{"formula": "hexagonal barium zirconium ruthenium oxide (Ba₃ZrRu₂O₉)", "sg": "P6₃/mmc", "case": "tin dopant on a ruthenium site (Sn_Ru), substitution level 1/4", "xc": "revTPSS", "density of states within about 0.4 eV of the Fermi level [states/eV per atom]": 0.435}
{"formula": "triclinic intermetallic Zr₅Ni₂", "sg": "P1̄", "case": "neutral nickel-on-zirconium antisite defect (Ni_Zr) (site 3 of 3), simulation box of 28 atoms", "xc": "OFR2", "density of states within about 0.4 eV of the Fermi level [states/eV per atom]": 1.127}
{"formula": "Y2PtGa8", "sg": "P4/mmm", "case": "neutral Ga vacancy (site 3 of 3), 33-atom cell", "xc": "SG4", "density of states within about 0.4 eV of the Fermi level [states/eV per atom]": 0.348}
{"formula": "Al2NP", "sg": "P-4m2", "case": "neutral Cu interstitial, 32-atom cell", "xc": "rMS-RPBEl", "density of states within about 0.4 eV of the Fermi level [states/eV per atom]": 0.070}
{"formula": "cubic aluminum sulfide (Al₅S₈)", "sg": "F4̄3m", "case": "phosphorus dopant on a sulfur site (P_S) (3-fold site), substitution level 1/32", "xc": "HSE06 hybrid DFT", "density of states within about 0.4 eV of the Fermi level [states/eV per atom]": 0.184}
{"formula": "cubic cobalt aluminum germanide (Co₂AlGe)", "sg": "Fm3̄m", "case": "neutral aluminum-on-germanium antisite defect (Al_Ge), simulation box of 32 atoms", "xc": "optB86b-vdW", "density of states within about 0.4 eV of the Fermi level [states/eV per atom]": 0.514, "spin polarisation near the Fermi level [%]": 18.49, "net spin moment of the cell [μB]": 8.625, "largest spin moment on one atom [μB]": 0.575}
{"formula": "orthorhombic Hf₆Co₄Si₃Ge₃", "sg": "Amm2", "xc": "DFT (PBEsol)", "density of states within about 0.4 eV of the Fermi level [states/eV per atom]": 0.734, "energy of mixing from Hf3Co2Si3 and Hf3Co2Ge3 in the Cmcm structure [meV/atom]": 2.731}
{"formula": "orthorhombic nickel silicide (Ni₅Si₂)", "sg": "Cccm", "xc": "HSE06 hybrid DFT", "density of states within about 0.4 eV of the Fermi level [states/eV per atom]": 0.320}
{"formula": "Ti4IrAu", "sg": "P4/mmm", "case": "Pt substituting for Ir, 1 in 4", "xc": "vdW-DF-C09", "density of states within about 0.4 eV of the Fermi level [states/eV per atom]": 0.658}
{"formula": "monoclinic intermetallic CaSc₂Cu₉", "sg": "C2/m", "xc": "HSEsol", "remark": "doubtful: the k-mesh, or the interpolation on it, may be too coarse", "density of states within about 0.4 eV of the Fermi level [states/eV per atom]": 0.469}
{"formula": "orthorhombic iron(II,III) oxide", "sg": "Amm2", "case": "bismuth dopant on an iron site (Bi_Fe) (site 1 of 2), substitution level 1/18", "xc": "DFT (PBEsol)", "remark": "doubtful: it relaxed to a cell whose proportions differ from the given one's by over 8%", "density of states within about 0.4 eV of the Fermi level [states/eV per atom]": 0.578, "spin polarisation near the Fermi level [%]": -6.98, "net spin moment of the cell [μB]": 5.168, "largest spin moment on one atom [μB]": 3.520}
{"formula": "hexagonal intermetallic UOs₂", "sg": "P6₃/mmc", "xc": "r2SCAN meta-GGA", "density of states within about 0.4 eV of the Fermi level [states/eV per atom]": 1.581}